DFT results

- Al3In2GaTe3Se3, sheet: rSCAN (remark: doubtful: it includes the strain energy of another functional's geometry) energy of mixing from In5GaTe3Se3 and Al5GaTe3Se3 as such sheets -15.14 meV/atom